{"formula": "Ti2NbN3", "sg": "Immm", "case": "V_N^{×} (site 2 of 2), calculated in a cell of 30 atoms", "xc": "PBE", "average outward movement of the atoms coordinating the defect site [Å]": 0.066, "largest displacement of a host atom [Å]": 0.085}
{"formula": "ordered In0.2Ga0.6Al0.2P", "sg": "R3m", "case": "In_P^{×} (site 3 of 5), calculated in a cell of 40 atoms", "xc": "r2SCAN", "average outward movement of the atoms coordinating the defect site [Å]": 0.212, "largest displacement of a host atom [Å]": 0.228}
{"formula": "NbSiC2", "sg": "P3m1", "case": "neutral Nb vacancy (site 2 of 2), 32-atom cell", "xc": "PBEsol", "average outward movement of the atoms coordinating the defect site [Å]": 0.043, "largest displacement of a host atom [Å]": 0.135}
{"formula": "VTaC2", "sg": "I41/amd", "case": "v_V^{×}, calculated in a cell of 32 atoms", "xc": "PBEsol", "average outward movement of the atoms coordinating the defect site [Å]": 0.046, "largest displacement of a host atom [Å]": 0.101}
{"formula": "half-Heusler TiPtGe", "sg": "F-43m", "case": "neutral Ti vacancy, 24-atom cell", "xc": "PBE", "average outward movement of the atoms coordinating the defect site [Å]": 0.004, "largest displacement of a host atom [Å]": 0.043}
{"formula": "TiSn3S7Te", "sg": "R3m", "case": "neutral Sn vacancy, 24-atom cell", "xc": "PBE", "remark": "doubtful: a reported test of magnetic order or of stability may not show what is said of it", "average outward movement of the atoms coordinating the defect site [Å]": 0.360, "largest displacement of a host atom [Å]": 1.912}
{"formula": "MgAg2Al", "sg": "Fm-3m", "case": "V_Mg^{×}, calculated in a cell of 32 atoms", "xc": "PBE", "average outward movement of the atoms coordinating the defect site [Å]": -0.167, "largest displacement of a host atom [Å]": 0.167}
{"formula": "ordered Ge0.25Si0.75O2", "sg": "Cmmm", "case": "V_O^{×} (site 3 of 3), calculated in a cell of 24 atoms", "xc": "PBE", "average outward movement of the atoms coordinating the defect site [Å]": -0.025, "largest displacement of a host atom [Å]": 0.088}
{"formula": "ordered In1.5Ga0.5S3", "sg": "R3", "case": "V_S^{×} (site 1 of 2), calculated in a cell of 30 atoms", "xc": "PBEsol", "average outward movement of the atoms coordinating the defect site [Å]": -0.132, "largest displacement of a host atom [Å]": 0.797}
{"formula": "Fe3Co2Ni", "sg": "P4/mmm", "case": "Co_Ni^{×}, calculated in a cell of 24 atoms", "xc": "PBEsol", "remark": "doubtful: the result may have an error that comes from the set-up or the analysis", "average outward movement of the atoms coordinating the defect site [Å]": -0.002}
{"formula": "Al2GaP2As", "sg": "P3m1", "case": "V_Al^{×} (next to 4 P), calculated in a cell of 24 atoms", "xc": "PBE", "average outward movement of the atoms coordinating the defect site [Å]": -0.002, "largest displacement of a host atom [Å]": 0.072}
{"formula": "ordered Ba0.5Sr0.5PtAs", "sg": "P-3m1", "case": "V_Pt^{×}, calculated in a cell of 24 atoms", "xc": "PBEsol", "average outward movement of the atoms coordinating the defect site [Å]": 0.046, "largest displacement of a host atom [Å]": 0.049}
{"formula": "ordered In0.5GaAl0.5S3", "sg": "R3", "case": "V_S^{×} (site 2 of 2), calculated in a cell of 30 atoms", "xc": "LDA", "average outward movement of the atoms coordinating the defect site [Å]": -0.051, "largest displacement of a host atom [Å]": 1.016}
{"formula": "Ni3SO6", "sg": "R3", "case": "V_Ni^{×} (site 1 of 3), calculated in a cell of 40 atoms", "xc": "PBE", "average outward movement of the atoms coordinating the defect site [Å]": 0.041, "largest displacement of a host atom [Å]": 0.382}
{"formula": "Ga5AlN6", "sg": "P3m1", "case": "V_Al^{×}, calculated in a cell of 48 atoms", "xc": "PBEsol", "average outward movement of the atoms coordinating the defect site [Å]": 0.235, "largest displacement of a host atom [Å]": 0.253}
{"formula": "AgInSe2", "sg": "P4/nmm", "case": "neutral In-on-Ag antisite, 32-atom cell", "xc": "PBEsol", "average outward movement of the atoms coordinating the defect site [Å]": -0.011, "largest displacement of a host atom [Å]": 0.140}